{"formula": "monoclinic Bi2Sn2Te4S", "sg": "Cm", "xc": "r²SCAN", "remark": "doubtful: the cell and its end members may not have kept one structure", "enthalpy of mixing ΔH_mix from the Cm end members Sn2Bi2Te5 and Sn2Bi2S5 [meV atom⁻¹]": 28.37}